According to HSE06 (partly with r2SCAN force constants) + T-matrix and Boltzmann transport, the point defect B$_{\mathrm{Si}}$ in 3C-SiC (F$\bar{4}$3m) (q = -1, defect density 1×10²⁰ cm⁻³, without phonon-carrier scattering) (remark: the same calculation in r2SCAN missed its lab check on dopants that give free carriers) has an average phonon-defect scattering rate at 2 THz due to the mass difference only of 0.024 ns⁻¹, an average phonon-defect scattering rate at 3 THz due to the mass difference only of 0.12 ns⁻¹, an average phonon-defect scattering rate at 4 THz due to the mass difference only of 0.40 ns⁻¹, an average phonon-defect scattering rate at 6 THz due to the mass difference only of 2.1 ns⁻¹, an average phonon-defect scattering rate at 8 THz due to the mass difference only of 8.4 ns⁻¹ and an average phonon-defect scattering rate at 12 THz due to the mass difference only of 62 ns⁻¹.
At the r2SCAN + T-matrix and Boltzmann transport level, Si on P's site in zinc-blende InP (F-43m) (charge -1, no free-carrier scattering, 1e20 defects/cm³) (remark: this method missed its lab check on dopants that give free carriers; the change in the bonds probably reaches beyond the atoms calculated) shows an average phonon-defect scattering rate at 0.5 THz due to the mass difference only of 3.2e-05 ns⁻¹, an average phonon-defect scattering rate at 1 THz due to the mass difference only of 0.00065 ns⁻¹, an average phonon-defect scattering rate at 1.5 THz due to the mass difference only of 0.0058 ns⁻¹, an average phonon-defect scattering rate at 2 THz due to the mass difference only of 0.028 ns⁻¹ and an average phonon-defect scattering rate at 3 THz due to the mass difference only of 0.018 ns⁻¹.
According to r2SCAN + T-matrix and Boltzmann transport, the point defect Sb$_{\mathrm{Zr}}$ in monoclinic ZrO$_2$ (P2$_1$/c) (q = +1, defect density 1×10²⁰ cm⁻³, without phonon-carrier scattering) (remark: this method missed its lab check on dopants that give free carriers; the host's anharmonic force constants fit less well than usual) has an average phonon-defect scattering rate at 1.5 THz due to the mass difference only of 0.063 ns⁻¹, an average phonon-defect scattering rate at 2 THz due to the mass difference only of 0.23 ns⁻¹, an average phonon-defect scattering rate at 3 THz due to the mass difference only of 2.2 ns⁻¹, an average phonon-defect scattering rate at 4 THz due to the mass difference only of 7.8 ns⁻¹, an average phonon-defect scattering rate at 6 THz due to the mass difference only of 8.2 ns⁻¹ and an average phonon-defect scattering rate at 8 THz due to the mass difference only of 8.9 ns⁻¹.
At the PBEsol (partly with r2SCAN force constants) + T-matrix and Boltzmann transport level, the point defect S$_{\mathrm{O}}$ in ZnInGaO$_4$ (R3m) (ordered structure, O site coordinated by 1 Ga and 3 Zn, neutral charge state, defect concentration 1×10²⁰ cm⁻³) (remark: the same calculation in r2SCAN missed its lab check; the real, disordered material conducts heat much less well) shows an average phonon-defect scattering rate at 0.5 THz due to the mass difference only of 0.00033 ns⁻¹, an average phonon-defect scattering rate at 1 THz due to the mass difference only of 0.0054 ns⁻¹, an average phonon-defect scattering rate at 1.5 THz due to the mass difference only of 0.028 ns⁻¹, an average phonon-defect scattering rate at 2 THz due to the mass difference only of 0.11 ns⁻¹, an average phonon-defect scattering rate at 3 THz due to the mass difference only of 1.1 ns⁻¹ and an average phonon-defect scattering rate at 4 THz due to the mass difference only of 1.4 ns⁻¹.
At the HSE06 (partly with r2SCAN force constants) + T-matrix and Boltzmann transport level, the point defect P$_{\mathrm{Sb}}$ in AlSb (F$\bar{4}$3m) (charge state 0, 1×10²⁰ defects per cm³) (remark: the same calculation in r2SCAN missed its lab check) shows an average phonon-defect scattering rate at 0.5 THz due to the mass difference only of 0.033 ns⁻¹, an average phonon-defect scattering rate at 1 THz due to the mass difference only of 0.54 ns⁻¹, an average phonon-defect scattering rate at 1.5 THz due to the mass difference only of 3.2 ns⁻¹, an average phonon-defect scattering rate at 2 THz due to the mass difference only of 14 ns⁻¹ and an average phonon-defect scattering rate at 3 THz due to the mass difference only of 69 ns⁻¹.
At the r2SCAN + T-matrix and Boltzmann transport level, the point defect Cl$_{\mathrm{N}}$ in wurtzite GaN (q = +2, defect density 1×10²⁰ cm⁻³, without phonon-carrier scattering) (remark: this method missed its lab check on dopants that give free carriers) shows an average phonon-defect scattering rate at 1 THz due to the mass difference only of 0.0042 ns⁻¹, an average phonon-defect scattering rate at 1.5 THz due to the mass difference only of 0.022 ns⁻¹, an average phonon-defect scattering rate at 2 THz due to the mass difference only of 0.069 ns⁻¹, an average phonon-defect scattering rate at 3 THz due to the mass difference only of 0.39 ns⁻¹, an average phonon-defect scattering rate at 4 THz due to the mass difference only of 1.7 ns⁻¹ and an average phonon-defect scattering rate at 6 THz due to the mass difference only of 1.9 ns⁻¹.
According to PBEsol (partly with r2SCAN force constants) + T-matrix and Boltzmann transport, the point defect Al$_{\mathrm{Si}}$ in diamond cubic Si (q = -1, defect density 1×10²⁰ cm⁻³, without phonon-carrier scattering) (remark: the same calculation in r2SCAN missed its lab check on dopants that give free carriers) has an average phonon-defect scattering rate at 1 THz due to the mass difference only of 5e-05 ns⁻¹, an average phonon-defect scattering rate at 1.5 THz due to the mass difference only of 0.00028 ns⁻¹, an average phonon-defect scattering rate at 2 THz due to the mass difference only of 0.0010 ns⁻¹, an average phonon-defect scattering rate at 3 THz due to the mass difference only of 0.013 ns⁻¹, an average phonon-defect scattering rate at 4 THz due to the mass difference only of 0.072 ns⁻¹ and an average phonon-defect scattering rate at 6 THz due to the mass difference only of 0.096 ns⁻¹.
At the PBEsol (partly with r2SCAN force constants) + T-matrix and Boltzmann transport level, the point defect Ru$_{\mathrm{Si}}$ in zincblende Ge$_{0.5}$Si$_{0.5}$ (modeled as ordered, uncharged defects at 1E20/cm³) (remark: the same calculation in r2SCAN missed its lab check; from a small supercell, whose images affect the defect strongly; the real, disordered material conducts heat much less well) shows an average phonon-defect scattering rate at 0.5 THz due to the mass difference only of 0.013 ns⁻¹, an average phonon-defect scattering rate at 1 THz due to the mass difference only of 0.25 ns⁻¹, an average phonon-defect scattering rate at 1.5 THz due to the mass difference only of 2.1 ns⁻¹, an average phonon-defect scattering rate at 2 THz due to the mass difference only of 23 ns⁻¹, an average phonon-defect scattering rate at 3 THz due to the mass difference only of 26 ns⁻¹ and an average phonon-defect scattering rate at 4 THz due to the mass difference only of 19 ns⁻¹.
According to HSE06 (partly with r2SCAN force constants) + T-matrix and Boltzmann transport, the point defect Ge$_{\mathrm{Zn}}$ in wurtzite ZnO (P6$_3$mc) (q = +2, defect density 1×10²⁰ cm⁻³, without phonon-carrier scattering) (remark: the same calculation in r2SCAN missed its lab check on dopants that give free carriers) has an average phonon-defect scattering rate at 1.5 THz due to the mass difference only of 0.011 ns⁻¹, an average phonon-defect scattering rate at 2 THz due to the mass difference only of 0.042 ns⁻¹, an average phonon-defect scattering rate at 3 THz due to the mass difference only of 0.64 ns⁻¹ and an average phonon-defect scattering rate at 4 THz due to the mass difference only of 0.93 ns⁻¹.
At the HSE06 (partly with r2SCAN force constants) + T-matrix and Boltzmann transport level, the point defect H$_{\mathrm{P}}$ in zincblende AlP (F$\bar{4}$3m) (neutral, off-site H, vacancy–interstitial-like, defect concentration 1×10²⁰ cm⁻³) (remark: the same calculation in r2SCAN missed its lab check) shows an average phonon-defect scattering rate at 1 THz due to the mass difference only of 0.039 ns⁻¹, an average phonon-defect scattering rate at 1.5 THz due to the mass difference only of 0.20 ns⁻¹, an average phonon-defect scattering rate at 2 THz due to the mass difference only of 0.65 ns⁻¹, an average phonon-defect scattering rate at 3 THz due to the mass difference only of 3.7 ns⁻¹, an average phonon-defect scattering rate at 4 THz due to the mass difference only of 15 ns⁻¹ and an average phonon-defect scattering rate at 6 THz due to the mass difference only of 59 ns⁻¹.
According to PBEsol (partly with r2SCAN force constants) + T-matrix and Boltzmann transport, the point defect F$_{\mathrm{As}}$ in zincblende GaAs (F$\bar{4}$3m) (neutral, off-site F, vacancy–interstitial-like, defect concentration 1×10²⁰ cm⁻³) (remark: the same calculation in r2SCAN missed its lab check) has an average phonon-defect scattering rate at 0.5 THz due to the mass difference only of 0.0084 ns⁻¹, an average phonon-defect scattering rate at 1 THz due to the mass difference only of 0.15 ns⁻¹, an average phonon-defect scattering rate at 1.5 THz due to the mass difference only of 1.0 ns⁻¹, an average phonon-defect scattering rate at 2 THz due to the mass difference only of 5.2 ns⁻¹, an average phonon-defect scattering rate at 3 THz due to the mass difference only of 21 ns⁻¹ and an average phonon-defect scattering rate at 4 THz due to the mass difference only of 5.9 ns⁻¹.
According to HSE06 (partly with r2SCAN force constants) + T-matrix and Boltzmann transport, the point defect Si$_{\mathrm{B}}$ in c-BAs (q = +1, defect density 1×10²⁰ cm⁻³, without phonon-carrier scattering) (remark: the same calculation in r2SCAN missed its lab check on dopants that give free carriers) has an average phonon-defect scattering rate at 1.5 THz due to the mass difference only of 0.012 ns⁻¹, an average phonon-defect scattering rate at 2 THz due to the mass difference only of 0.039 ns⁻¹, an average phonon-defect scattering rate at 3 THz due to the mass difference only of 0.25 ns⁻¹, an average phonon-defect scattering rate at 4 THz due to the mass difference only of 1.3 ns⁻¹, an average phonon-defect scattering rate at 6 THz due to the mass difference only of 3.3 ns⁻¹ and an average phonon-defect scattering rate at 8 THz due to the mass difference only of 0.87 ns⁻¹.
According to PBEsol (partly with r2SCAN force constants) + T-matrix and Boltzmann transport, the point defect As$_{\mathrm{B}}$ in zincblende BP (q = +2, defect density 1×10²⁰ cm⁻³, without phonon-carrier scattering) (remark: the same calculation in r2SCAN missed its lab check on dopants that give free carriers; from a small supercell, whose images affect the defect strongly) has an average phonon-defect scattering rate at 1.5 THz due to the mass difference only of 0.18 ns⁻¹, an average phonon-defect scattering rate at 2 THz due to the mass difference only of 0.66 ns⁻¹, an average phonon-defect scattering rate at 3 THz due to the mass difference only of 5.1 ns⁻¹, an average phonon-defect scattering rate at 4 THz due to the mass difference only of 35 ns⁻¹, an average phonon-defect scattering rate at 6 THz due to the mass difference only of 180 ns⁻¹ and an average phonon-defect scattering rate at 8 THz due to the mass difference only of 74 ns⁻¹.
According to PBEsol (partly with r2SCAN force constants) + T-matrix and Boltzmann transport, the point defect C$_{\mathrm{Al}}$ in alpha-Al$_2$O$_3$ (R$\bar{3}$c) (q = +1, C relaxed off-site, no electron–phonon scattering, defect density 1e20 cm⁻³) (remark: the same calculation in r2SCAN missed its lab check on dopants that give free carriers) has an average phonon-defect scattering rate at 2 THz due to the mass difference only of 0.024 ns⁻¹, an average phonon-defect scattering rate at 3 THz due to the mass difference only of 0.12 ns⁻¹, an average phonon-defect scattering rate at 4 THz due to the mass difference only of 0.40 ns⁻¹, an average phonon-defect scattering rate at 6 THz due to the mass difference only of 2.5 ns⁻¹, an average phonon-defect scattering rate at 8 THz due to the mass difference only of 12 ns⁻¹ and an average phonon-defect scattering rate at 12 THz due to the mass difference only of 20 ns⁻¹.
At the HSE06 (partly with r2SCAN force constants) + T-matrix and Boltzmann transport level, the point defect B$_{\mathrm{In}}$ in bixbyite In$_2$O$_3$ (B displaced from the C2 In site (B_i–V_In-like), q = 0, 1×10²⁰ defects/cm³) (remark: the same calculation in r2SCAN missed its lab check) shows an average phonon-defect scattering rate at 0.5 THz due to the mass difference only of 0.012 ns⁻¹, an average phonon-defect scattering rate at 1 THz due to the mass difference only of 0.17 ns⁻¹, an average phonon-defect scattering rate at 1.5 THz due to the mass difference only of 0.80 ns⁻¹, an average phonon-defect scattering rate at 2 THz due to the mass difference only of 2.3 ns⁻¹, an average phonon-defect scattering rate at 3 THz due to the mass difference only of 11 ns⁻¹ and an average phonon-defect scattering rate at 4 THz due to the mass difference only of 35 ns⁻¹.
At the HSE06 (partly with r2SCAN force constants) + T-matrix and Boltzmann transport level, the point defect Pt$_{\mathrm{Ge}}$ in Ge-I (charge state 0, 1×10²⁰ defects per cm³) (remark: the same calculation in r2SCAN missed its lab check; rough, as its electronic state depends on the k-points; rough, as an atom is too loosely held to be harmonic; the force constants are rough) shows an average phonon-defect scattering rate at 0.5 THz due to the mass difference only of 0.032 ns⁻¹, an average phonon-defect scattering rate at 1 THz due to the mass difference only of 0.74 ns⁻¹, an average phonon-defect scattering rate at 1.5 THz due to the mass difference only of 10 ns⁻¹, an average phonon-defect scattering rate at 2 THz due to the mass difference only of 68 ns⁻¹, an average phonon-defect scattering rate at 3 THz due to the mass difference only of 23 ns⁻¹ and an average phonon-defect scattering rate at 4 THz due to the mass difference only of 10 ns⁻¹.
At the r2SCAN + T-matrix and Boltzmann transport level, the point defect Be$_{\mathrm{Mg}}$ in rocksalt MgO (1×10²⁰ cm⁻³ neutral defects, Be displaced from the lattice site after relaxation) (remark: this method missed its lab check) shows an average phonon-defect scattering rate at 2 THz due to the mass difference only of 0.034 ns⁻¹, an average phonon-defect scattering rate at 3 THz due to the mass difference only of 0.17 ns⁻¹, an average phonon-defect scattering rate at 4 THz due to the mass difference only of 0.53 ns⁻¹, an average phonon-defect scattering rate at 6 THz due to the mass difference only of 2.6 ns⁻¹, an average phonon-defect scattering rate at 8 THz due to the mass difference only of 9.8 ns⁻¹ and an average phonon-defect scattering rate at 12 THz due to the mass difference only of 17 ns⁻¹.
At the r2SCAN + T-matrix and Boltzmann transport level, the point defect Ge$_{\mathrm{As}}$ in B3 AlAs (q = -1, defect density 1×10²⁰ cm⁻³, without phonon-carrier scattering) (remark: this method missed its lab check on dopants that give free carriers; the change in the bonds probably reaches beyond the atoms calculated) shows an average phonon-defect scattering rate at 0.5 THz due to the mass difference only of 1.5e-05 ns⁻¹, an average phonon-defect scattering rate at 1 THz due to the mass difference only of 0.00026 ns⁻¹, an average phonon-defect scattering rate at 1.5 THz due to the mass difference only of 0.0016 ns⁻¹, an average phonon-defect scattering rate at 2 THz due to the mass difference only of 0.0075 ns⁻¹, an average phonon-defect scattering rate at 3 THz due to the mass difference only of 0.081 ns⁻¹ and an average phonon-defect scattering rate at 4 THz due to the mass difference only of 0.094 ns⁻¹.
At the PBEsol (partly with r2SCAN force constants) + T-matrix and Boltzmann transport level, the point defect Cu$_{\mathrm{C}}$ in C (Fd$\bar{3}$m) (1×10^20 uncharged defects per cm³, each with 3 unpaired electrons) (remark: the same calculation in r2SCAN missed its lab check; leaves out scattering by the defect's spin or reorientation; from a small supercell, whose images affect the defect strongly) shows an average phonon-defect scattering rate at 4 THz due to the mass difference only of 1.1 ns⁻¹, an average phonon-defect scattering rate at 6 THz due to the mass difference only of 9.0 ns⁻¹, an average phonon-defect scattering rate at 8 THz due to the mass difference only of 71 ns⁻¹, an average phonon-defect scattering rate at 12 THz due to the mass difference only of 270 ns⁻¹, an average phonon-defect scattering rate at 16 THz due to the mass difference only of 77 ns⁻¹ and an average phonon-defect scattering rate at 24 THz due to the mass difference only of 77 ns⁻¹.
At the PBEsol (partly with r2SCAN force constants) + T-matrix and Boltzmann transport level, Fe on Al's site in wurtzite AlN (P63mc) (neutral, 5 unpaired electrons, 1e20 defects/cm³) (remark: the same calculation in r2SCAN missed its lab check; leaves out scattering by the defect's spin or reorientation) shows an average phonon-defect scattering rate at 2 THz due to the mass difference only of 0.17 ns⁻¹, an average phonon-defect scattering rate at 3 THz due to the mass difference only of 1.1 ns⁻¹, an average phonon-defect scattering rate at 4 THz due to the mass difference only of 4.7 ns⁻¹, an average phonon-defect scattering rate at 6 THz due to the mass difference only of 69 ns⁻¹, an average phonon-defect scattering rate at 8 THz due to the mass difference only of 47 ns⁻¹ and an average phonon-defect scattering rate at 12 THz due to the mass difference only of 37 ns⁻¹.
At the HSE06 (partly with r2SCAN force constants) + T-matrix and Boltzmann transport level, the point defect Li$_{\mathrm{In}}$ in zincblende InAs (F$\bar{4}$3m) (q = -2, defect density 1×10²⁰ cm⁻³, without phonon-carrier scattering) (remark: the same calculation in r2SCAN missed its lab check on dopants that give free carriers; the change in the bonds probably reaches beyond the atoms calculated) shows an average phonon-defect scattering rate at 0.5 THz due to the mass difference only of 0.046 ns⁻¹, an average phonon-defect scattering rate at 1 THz due to the mass difference only of 0.87 ns⁻¹, an average phonon-defect scattering rate at 1.5 THz due to the mass difference only of 7.2 ns⁻¹ and an average phonon-defect scattering rate at 2 THz due to the mass difference only of 44 ns⁻¹.
According to HSE06 (partly with r2SCAN force constants) + T-matrix and Boltzmann transport, Be on Ga's site in beta-Ga2O3 (C2/m) (tetrahedral Ga site, charge -1, no free-carrier scattering, 1e20 defects/cm³) (remark: the same calculation in r2SCAN missed its lab check on dopants that give free carriers; the change in the bonds probably reaches beyond the atoms calculated; the longest shear waves are probably too slow) has an average phonon-defect scattering rate at 1 THz due to the mass difference only of 0.056 ns⁻¹.